DFT results

## YTaO4 (space group P-4m2), at 4 GPa
GGA-PBE results
lattice constant a: 3.565 Å
lattice constant c: 5.369 Å
density: 8.125 g/cm³
mean distance to the nearest neighbour: 2.098 Å
shortest distance from Ta to its first shell of neighbours: 2.021 Å
longest distance from Ta to its first shell of neighbours: 2.021 Å
experimental value: YTaO4 (phase not stated) at ambient pressure: density 7.5 g/cm³ (Nb-activated phosphor)